Simulation summary

Task: estimate the r2SCAN result for Mn_Ga-Be_Ga in hexagonal gallium nitride (global-minimum configuration found for each charge state) (remark: not checked against measurements).
Answer: transition level above valence band (+1/0) 0.89 eV, pressure coefficient of the transition level's height above the valence band (+1/0) -3 meV/GPa and pressure coefficient of the transition level's depth below the conduction band (+1/0) 39 meV/GPa

Q: What does DD-PBE0 on r2SCAN geometries give for interstitial Co in amorphous Y2O3 (average of the lowest-energy sites of the cells) (remark: not checked against measurements; a learned potential made the glass)?
A: The transition level above valence band (+3/+2) is 1.79 eV, the transition level above valence band (+2/+1) is 3.46 eV and the transition level above valence band (+1/0) is 4.54 eV.